Simulation summary

gas-phase oxidative addition of Si$_2$H$_6$ to Ru(CO)$_3$ to form Ru(SiH$_3$)$_2$(CO)$_3$ | ωB97X-D3(BJ) | ΔS$_{rxn}$ at 298 K and 1 bar: -163.3 J/(mol K) | ΔZPE_rxn: 8.3 kJ mol⁻¹
gas-phase protolysis Rh(Me-amd)(CO)2 + CH3OH → Rh(CH3O)(CO)2 + HMe-amd, HMe-amd: N,N'-dimethylacetamidine, Me-amd: N,N'-dimethylacetamidinate | ωB97X-D3(BJ) | ΔS$_{rxn}$ at 298 K and 1 bar: 35.4 J/(mol K) | ΔZPE_rxn: 0.6 kJ mol⁻¹
the gas-phase reaction Hf(CH3O)(MeCp)2(CH3) + Si(NH2)4 → Hf(NHSi(NH2)3)(CH3O)(MeCp)(CH3) + MeCpH, second reactant: a molecular model of an amino group; surface modeled: silicon nitride; MeCpH: 1-methylcyclopentadiene | ωB97X-D3(BJ) (remark: the new group bends back onto the metal, which a surface may not allow) | ΔS$_{rxn}$ at 298 K and 1 bar: 17.5 J/(mol K) | ΔZPE_rxn: -2.5 kJ mol⁻¹
the gas-phase ligand exchange NbI5 + Zn(C2H5)2 → Nb(C2H5)I4 + Zn(C2H5)I | ωB97X-D3(BJ) | ΔS$_{rxn}$ at 298 K and 1 bar: 1.3 J/(mol K) | ΔZPE_rxn: 2.9 kJ mol⁻¹
gas-phase insertion Ru(CH3)Cp(CO)2 + SiH2 → Ru(SiH2CH3)Cp(CO)2 | ωB97X-D3(BJ) | ΔS$_{rxn}$ at 298 K and 1 bar: -159.3 J/(mol K) | ΔZPE_rxn: 17.2 kJ mol⁻¹
silyl-transfer reaction MoOCl$_4$ + SiHCl$_3$ → MoO(SiCl$_3$)Cl$_3$ + HCl in the gas phase | ωB97X-D3(BJ) | ΔS$_{rxn}$ at 298 K and 1 bar: -15.4 J/(mol K) | ΔZPE_rxn: -6.0 kJ mol⁻¹
gas-phase reaction Hf(CH3O)3Cp + B(OH)(OSiH3)2 → Hf(OB(OSiH3)2)(CH3O)3 + CpH, second reactant: a molecular model of boron's hydroxyl; surface modeled: silica | ωB97X-D3(BJ) | ΔS$_{rxn}$ at 298 K and 1 bar: 5.2 J/(mol K) | ΔZPE_rxn: -4.6 kJ mol⁻¹
vapor-phase ligand metathesis of Ga(CH$_3$)$_3$ with AlH(CH$_3$)$_2$ giving GaH(CH$_3$)$_2$ and Al(CH$_3$)$_3$ | ωB97X-D3(BJ) | ΔS$_{rxn}$ at 298 K and 1 bar: -3.1 J/(mol K) | ΔZPE_rxn: -0.2 kJ mol⁻¹